First-principles data

According to r²SCAN molecular dynamics, the recoil ejection of O from the surface of α-quartz SiO2(0001) with 9.7 geminal silanols per nm² (kick along the outward normal to the O atom, which has 2 O-Si bonds to the surface and lies 1.51 Å below the highest atom, 1.44 nm² cell at 0 K) (remark: not checked against measurements) has a recoil energy threshold of 12.6 eV and an E_th(recoil)/E_removal(frozen atoms) of 1.31.

According to r²SCAN molecular dynamics, the recoil ejection of Si from the surface of bare Si(100), with buckled dimers (p(2×2)) (kick 50° from the outward normal at a random open azimuth to the Si atom, which has 3 Si-Si bonds to the surface and is outermost, 1.18 nm² cell at 0 K) (remark: this method missed its lab check on differences between elements' cohesive energies) has a recoil energy threshold of 14.1 eV and an E_th(recoil)/E_removal(frozen atoms) of 2.22.